cubic perovskite BaSiO3 [Pm-3m]
functional: DFT-r2SCAN
shear modulus: 138 GPa
Young's modulus: 338 GPa

CeAl2 [Fd-3m]
functional: DFT-PBE
shear modulus: 50 GPa
Young's modulus: 121 GPa